SbGaSeTe2 in R3m by r2SCAN+D3(BJ) → theoretical band gap 0.0 eV
WMo$_2$Ni$_2$ in I4mm, #107, under uniaxial strain of -0.8% in the [001] direction by DFT (r2SCAN) → theoretical band gap 0.0 eV